Computed values

Within PBE, NaCl-type HfB is found to have an elastic tensor component C44 of 55.65 GPa, a polycrystalline Poisson's ratio ν (Hill average) of 0.282, a polycrystalline P-wave velocity of 5.112 km/s, an isotropic aggregate V_S of 2.817 km/s and a Debye temperature from elastic constants of 386.6 K.
Zr2TaNbN4 [P-6m2] was studied in MACE-MPA-0 (machine-learned potential), where its elastic tensor component C44 equals 135.9 GPa, its polycrystalline Poisson's ratio ν (Hill average) equals 0.281, its polycrystalline P-wave velocity equals 7.365 km/s, its isotropic aggregate V_S equals 4.063 km/s and its Debye temperature from elastic constants equals 599.2 K.
PbGe [No. 216] was studied in PBEsol, where its elastic tensor component C44 equals 22.02 GPa, its polycrystalline Poisson's ratio ν (Hill average) equals 0.314, its polycrystalline P-wave velocity equals 2.981 km/s, its isotropic aggregate V_S equals 1.552 km/s and its Debye temperature from elastic constants equals 163.7 K.
Within PET-OMAD-S (machine-learned potential), ordered Hg₀.₅Zn₀.₅Se [No. 156] is found to have an elastic tensor component C44 of 17.56 GPa, a polycrystalline Poisson's ratio ν (Hill average) of 0.344, a polycrystalline P-wave velocity of 3.410 km/s, an isotropic aggregate V_S of 1.661 km/s and a Debye temperature from elastic constants of 188.9 K.
Within MACE-MPA-0 (machine-learned potential), HfTiNbN3 [I4mm] is found to have an elastic tensor component C44 of 74.13 GPa, a polycrystalline Poisson's ratio ν (Hill average) of 0.321, a polycrystalline P-wave velocity of 6.727 km/s, an isotropic aggregate V_S of 3.458 km/s and a Debye temperature from elastic constants of 520.1 K.
ScAg₄ [No. 87] was studied in PET-OMAD-S (machine-learned potential), where its elastic tensor component C44 equals 68.86 GPa, its polycrystalline Poisson's ratio ν (Hill average) equals 0.331, its polycrystalline P-wave velocity equals 4.219 km/s, its isotropic aggregate V_S equals 2.123 km/s and its Debye temperature from elastic constants equals 274.8 K.
AuAg2In [P3m1] was studied in PET-OMat-S (machine-learned potential) (remark: doubtful: it relaxed to a cell whose proportions differ from the given one's by over 8%), where its elastic tensor component C44 equals 28.52 GPa, its polycrystalline Poisson's ratio ν (Hill average) equals 0.406, its polycrystalline P-wave velocity equals 2.757 km/s, its isotropic aggregate V_S equals 1.098 km/s and its Debye temperature from elastic constants equals 137.3 K.
Experiment gives Pt3In (Pm-3m) a Debye temperature of 272 K (Cu3Au type, calorimetric, extrapolated to 0 K). Within PBEsol, L12 Pt₃In is found to have an elastic tensor component C44 of 97.46 GPa, a polycrystalline Poisson's ratio ν (Hill average) of 0.350, a polycrystalline P-wave velocity of 4.259 km/s, an isotropic aggregate V_S of 2.045 km/s and a Debye temperature from elastic constants of 272.1 K.
Measurements on Al (Fm-3m) at ambient pressure find a Poisson's ratio of 0.33 (cast), a longitudinal speed of sound of 6.4 km/s (298 K), a transverse speed of sound of 3.04 km/s (approximate) and a Debye temperature of 395 K (approximate value). Measurements on Al (fcc, Fm-3m) at ambient pressure find a C44 of 28.3 GPa (single crystal). Al (pressure: 10 GPa) was studied in PBE, where its elastic tensor component C44 equals 59.60 GPa, its polycrystalline Poisson's ratio ν (Hill average) equals 0.312, its polycrystalline P-wave velocity equals 7.967 km/s, its isotropic aggregate V_S equals 4.168 km/s and its Debye temperature from elastic constants equals 564.2 K.
B2 YAu [No. 221] was studied in PBEsol, where its elastic tensor component C44 equals 37.91 GPa, its polycrystalline Poisson's ratio ν (Hill average) equals 0.341, its polycrystalline P-wave velocity equals 3.656 km/s, its isotropic aggregate V_S equals 1.795 km/s and its Debye temperature from elastic constants equals 213.2 K.
Measurements on Nb (Im-3m) find a C44 of 28.73 GPa (bcc, single crystal, 300 K), a Poisson's ratio of 0.397 (293 K, isotropic aggregate), a longitudinal speed of sound of 5.033 km/s (bcc, polycrystal, textured, <110> along BD), a transverse speed of sound of 2092 m/s (293 K) and a Debye temperature of 281 K. Nb was studied in PBE, where its elastic tensor component C44 equals 11.53 GPa, its polycrystalline Poisson's ratio ν (Hill average) equals 0.437, its polycrystalline P-wave velocity equals 4.842 km/s, its isotropic aggregate V_S equals 1.615 km/s and its Debye temperature from elastic constants equals 208.0 K.
HfNiGe [No. 216] was studied in vdW-DF-cx, where its elastic tensor component C44 equals 76.54 GPa, its polycrystalline Poisson's ratio ν (Hill average) equals 0.270, its polycrystalline P-wave velocity equals 4.859 km/s, its isotropic aggregate V_S equals 2.726 km/s and its Debye temperature from elastic constants equals 355.2 K.